Calculated properties

r2SCAN predicts that Ni_Ru substitutional defect at the coincidence-site interface of RuAl(110) and cubic (3C) SiC(111) with Si termination (most compressed Ru site substituted (one solute per 1.64 nm²), 13:20 commensurate cells, misorientation 16.1°, SiC strains 0.8% and -1.3%) (remark: not checked against measurements; an idealized interface, with no sites tried inside the SiC) has a segregation energy from a substitutional site in bulk RuAl (negative if bound) of 0.00 eV.
r2SCAN ΔSCF on r2SCAN+rVV10 geometries predicts that a surface Hf atom (bonded to 5 O, and to Cl of the adsorbate; 0.8 Å below the adsorbate-free surface's top heavy atom; one of 2 alike) beside intact adsorbed TiCl4 on bare monoclinic HfO2(001) (coverage 0.95 per nm²) (remark: its lab check passed, but had no case like this; the surface is metastable, as it has a lower form; its calibration, in a metal, may not carry over; at best metastable, as a reacted form is lower; less sure for a transition metal in a compound) has a core-level Hf 4f7/2 binding energy (from the vacuum level of the adsorbate-free surface, calibrated to one measured line) of 22.07 eV.
r2SCAN with HSE06 band edges predicts that Pb-site Re (Re_Pb) in PbZrO3 (space group Pbam) (4h site, CN = 8 (O), d_avg = 2.73 Å) has a highest stable charge of 5 e and a lowest stable charge of -3 e.
r2SCAN on HSE06 geometries predicts that N-site Sb (Sb_N) in w-AlN (charge +2, spin 1, about Cs symmetry, nucleus: Al with 3 N at 1.85 to 1.86 Å and 1 Sb at 2.44 Å, 2.44 Å from the atom with the most spin) has a quadrupole coupling eQVzz/h of ²⁷Al of 10.5 MHz and a net spin on the atom (in its Voronoi cell) of 0.029 electrons.
RPBE//rev-vdW-DF2 gives the surface reaction Zr(C2H5)I3* → Zr(C2H4)I3* + H* on aluminum-terminated D023-ZrAl3(110) (remark: this method puts whole depositions too far uphill) a reaction energy (each species adsorbed separately) of 0.06 eV.
PBEsol gives the band of the Si-H stretch of SiH bonded to three Si (one mode per cell) at the reacting site before the step Br* + H* → HBr(g) (at the two atoms of one dimer (Si-Br and Si-H)) on otherwise bare Si(001)-2×1 (supercell cross-section 2.4 nm²) a harmonic wavenumber of 2108 cm-1.
PBEsol on r2SCAN+rVV10 geometries gives a shorted capacitor of polar (Pca21) Hf0.5Zr0.5O2 (111) between Ru(0001) electrodes (6 cation planes thick, ordered alloy, hcp Ru strained to fit the film, abrupt single-domain model, polarization counted from cubic fluorite, with Ge in place of all the outermost cations at its top interface) (remark: not checked against measurements) a difference between the polarities in the two interfaces' mean electron barrier (polarized up minus down) of -0.17 eV and an energy difference between the polarities (polarized up minus down) of -0.40 J/m².
r2SCAN + Landauer transport gives Ni at the Σ3 (111)[1-10] symmetric tilt grain boundary (coherent twin) in fcc Rh (substituting for Rh, 5.33 solute atoms per nm²) (remark: this method missed its lab check on pure metals' clean boundaries; what a magnetic solute adds depends strongly on the functional; the functionals differ on the solute's moment; may not be converged) a specific resistance of one spin channel alone (spin up) of 0.615 fΩ m² and a specific resistance of one spin channel alone (spin down) of 0.321 fΩ m².
PBEsol ΔSCF on r2SCAN+rVV10 geometries predicts that a surface O atom (bonded to Si, and to Zr of the adsorbate; 0.4 Å below the adsorbate-free surface's top heavy atom) beside reacted Zr(OiPr)4 (turned into C12H29O4Zr (with H from the slab, on O)) on α-cristobalite SiO2 (101) with silanol number αOH = 4.9 nm⁻² (single silanols) (0.61 nm⁻² coverage) (remark: its lab check passed, but had no case like this; other products may be lower) has a core-level O 1s binding energy (from the vacuum level of the adsorbate-free surface, calibrated to one measured line) of 535.74 eV and a core-level O 1s binding-energy shift (relative to the substrate's own line) of -2.20 eV.
r2SCAN predicts that H interstitial in amorphous In-W-O (In:W = 5:1) (165-atom supercell, sample 5, EF at the CBM, referenced to ½H2) (remark: a learned potential made the glass; not checked against measurements) has a formation energy at the most stable site (charge +1) of -0.84 eV, a formation energy at the most stable site (charge -1, counting only the hydride at -1) of 0.56 eV and a formation energy at the most stable site (charge -1, as a hydroxyl beside two trapped electrons) of 0.14 eV.
transition-state theory with Eckart tunneling on ωB97M-V//ωB97X-D3(BJ) predicts that the gas-phase ligand exchange Mo(CH2CHCH2)Cp(CO)2 + SiH3N(CH3)2 → Mo(N(CH3)2)Cp(CO)2 + SiH3CH2CHCH2 (remark: not checked against measurements; a lower saddle may exist) has a log10 of the rate constant in cm³ molecule⁻¹ s⁻¹ (100 °C, high-pressure limit) of -43.7, a log10 of the rate constant in cm³ molecule⁻¹ s⁻¹ (200 °C, high-pressure limit) of -38.1, a log10 of the rate constant in cm³ molecule⁻¹ s⁻¹ (300 °C, high-pressure limit) of -34.3 and a log10 of the rate constant in cm³ molecule⁻¹ s⁻¹ (400 °C, high-pressure limit) of -31.7.
r2SCAN+rVV10 gives the reaction Al(SCH3)3* → Al vacancy + Al(SCH3)3(g) at a top Al atom (originally bonded to 6 F) on α-AlF3(01-12) at its sixfold-coordinated site (1.92 nm^2 surface supercell) (remark: not checked against measurements; a state may be metastable) a desorption energy of the etch product of 4.55 eV.
rev-vdW-DF2 gives SiHCl2 on silicon-terminated tetragonal WSi2(112) with a pre-existing N(CH3)2 coverage of 4.0 per nm² (cell cross-section 1.24 nm^2) (remark: this method missed its lab check on clean surfaces; an adsorbed state may be short-lived) a change in adsorption energy from the clean surface (positive if weaker) of 0.63 eV.
r2SCAN+rVV10 predicts that the band of the antisymmetric C-H stretch of CH3 bonded to Si (4 modes per cell) at the reacting site after the step SiMe3(NMe2) → SiMe3* + NMe2* on bare MgO(100) (1.4 nm² cell) (remark: not checked against measurements; the product may have lower forms) has an infrared intensity (per cell, field normal to the surface) of 3.6 km/mol.
r2SCAN gives Hf on Si's site near the interface of Hf0.5Zr0.5O2/SiO2 on Si(001) (2.5 Å into the amorphous SiO2 from interface 2, the first interface of SiO2 with Hf0.5Zr0.5O2, at a site bonded to 4 O) (remark: one site in one model; shallow levels aren't counted) a stable charge across the gap of Si of 0.00 e.
r2SCAN+rVV10 predicts that one He atom in amorphous Y2O3 (at one cell's bottleneck, in a ring of 3 Y and 3 O atoms, centred 1.77 Å from the nearest atom of the undisturbed glass, closest contact He to O 2.06 Å, at the transition state) (remark: a learned potential made the glass; bonds of the glass change; counted from a lower form of the glass) has a Bader charge of He of -0.05 e, a largest displacement of an atom of the glass of 1.12 Å and a strain energy of the glass of 0.35 eV.
HISS predicts that absorbed moisture (a single H2O, molecular or as two -OH groups) in amorphous indium-gallium-zinc oxide with a metal atom ratio of 2:1:2 (mean over sites beside voids) (remark: a learned potential made the glass; not checked against measurements, and a related check on crystals missed) has an energy as two hydroxyls less that as the whole molecule of -0.30 eV.
r2SCAN on HSE06 geometries gives a Hf–Ca defect pair (Hf_Al–Ca_Al) in alpha-Al2O3 (space group R-3c) (charge +2, spin 1, about C1 symmetry, nucleus: O with 4 Al at 1.88 to 2.16 Å and 1 O at 2.13 Å, 7.15 Å from the atom with the most spin) (remark: in a test radical the isotropic part was over 25% off the all-electron value) an isotropic ¹⁷O hyperfine coupling a of -38.4 MHz and an axial ¹⁷O hyperfine coupling b (A∥ = a + 2b) of -36.0 MHz.
HISS predicts that a Si vacancy near the HfSiO4/Si(001) interface (on the Si side, 4.6 Å from interface 1 (HfSiO4 on the top (001) face of Si), site with 4 Si nearest neighbors) (remark: one site in one model; shallow levels aren't counted; a nearby site is lower; a lower state of another sort isn't counted) has a stable charge with the Fermi level at the VBM of Si of 1 e and a stable charge with the Fermi level at the CBM of Si of -2 e.
RPBE on rescaled r2SCAN geometries gives a single H atom inserted into amorphous TaC (one cell, migration-limiting saddle on the easiest endless route, neighbours C 1.44 Å, Ta 1.86 Å, Ta 1.88 Å, zero-point energy not included) (remark: not checked against measurements; for H in metallic glasses such barriers are mostly above the measured ones; a learned potential made the glass) an activation energy of permeation (per atom, from H2 gas) of 1.38 eV.
r2SCAN on r2SCAN+rVV10 geometries predicts that an F atom (in F4W; bonded to W, and to W of the surface; F-W 1.98 Å, F-surface W 2.27 Å; one of 2 alike) of the adsorbed product of the step WF5* → WF4* + F* (earlier: WF6 dissociates at its bond to F) on W(110) (clean surface) (0.88 nm⁻² coverage) (remark: the product may have lower forms) has a Bader charge of F (ground state) of -0.70 e, a Bader charge of F (with the core hole, counting its charge) of -0.04 e and an adsorbate's gain of Bader electrons with the core hole (which overstates the charge transfer) of 0.69.
DD-PBE0 on HSE06 geometries predicts that a vacancy–Al defect pair (V_O–Al_Ti) in tetragonal SrTiO3 (space group I4/mcm) (charge +2, spin 1/2, on the O site with 4 Sr and 2 Ti at a mean 2.49 Å, about C1 symmetry, nucleus: Ti with 6 O at 1.83 to 2.28 Å, 2.28 Å from the atom with the most spin, mean of 2 alike) (remark: some of the distortion may be the host's own) has an isotropic ⁴⁷Ti hyperfine coupling a of 0.75 MHz, an axial ⁴⁷Ti hyperfine coupling b (A∥ = a + 2b) of -0.29 MHz, a quadrupole coupling eQVzz/h of ⁴⁷Ti of 30.2 MHz and a net spin on the atom (in its Voronoi cell) of -0.005 electrons.
rev-vdW-DF2 predicts that SiH3N(CH3)2/C54-TiSi2(111) (Si termination, C6H6 precoverage 1.7 nm⁻²) (cell cross-section 1.82 nm^2) has a shortest bond from adsorbate N to surface Si of 1.98 Å, a shortest bond from adsorbate Si to surface Si of 2.56 Å, a shortest bond from adsorbate Si to surface Ti of 2.63 Å, a shortest bond from adsorbate H to surface Ti of 1.82 Å, a C-N bond length within the adsorbate of 1.48 Å and a N-Si bond length within the adsorbate of 1.90 Å.
RPBE on rescaled r2SCAN geometries gives a single H atom inserted into amorphous Ta50C25N25 (in one cell, at the highest saddle of the easiest endless path, with nearby atoms Ta 1.74, Ta 1.75, N 1.89, Ta 2.06 Å away, without zero-point energy) (remark: not checked against measurements; for H in metallic glasses such barriers are mostly above the measured ones; a learned potential made the glass) an activation energy of permeation (per atom, from H2 gas) of 1.12 eV and an activation energy of diffusion of 1.49 eV.